DFT results

When Cs-site Na (NaCs) (10-fold site) in tetragonal MnCs3I5 (I4/mcm, no. 140) (1 out of 12) is calculated with PBEsol+DMFT, the largest local d moment surviving at long times in the paramagnet is 4.849 μ_B and the largest instantaneous d-electron local moment is 4.864 μ_B. When neutral antisite Mo on the Ir sublattice (MoIr) (site 1 of 2) in orthorhombic PtIrRuMo3 (Amm2, no. 38) (36-site supercell) is calculated with N12, the DOS within ~0.4 eV of E_F is 0.841 states/eV per atom. When Br-site Te (TeBr) in monoclinic CaRbBrI2 (P21/m, no. 11) (1 out of 6) is calculated with PBEsol (remark: doubtful: the result may have an error that comes from the set-up or the analysis), the maximum spin magnetic moment on a single atom is 0.549 μ_B. We ran PBEsol on the (11-20) face of trigonal Sr3Bi2 (tristrontium dibismuthide) (P-3m1, no. 164) (d_slab = 8.4 Å) and found that its surface formation energy is 0.52 J/m^2. When the (110) face of tetragonal PdTiZr (P4/mmm, no. 123) (d_slab = 9.0 Å) is calculated with PBEsol, the DOS within ~0.2 eV of E_F is 1.204 states/eV per atom. We ran HSE06 on S-site Se (SeS) (4-fold site) in hexagonal Ni2Ta9S6 (P-62m, no. 189) (dopant: Se, 5.56%) and found that its DOS within ~0.4 eV of E_F is 0.288 states/eV per atom. When a neutral missing In atom (VIn) (next to 3 Ag, 3 Au and 6 In) in trigonal In2Ag7Au3 (P3m1, no. 156) (48-site supercell) is calculated with r²SCAN, the average outward displacement of the defect's nearest neighbors is -0.004 Å and the largest host-atom relaxation distance is 0.744 Å. When the (100) face of orthorhombic CoLa3 (Pnma, no. 62) (d_slab = 6.9 Å) is calculated with SevenNet-l3i5 (machine-learned potential), the surface formation energy is 0.56 J/m^2.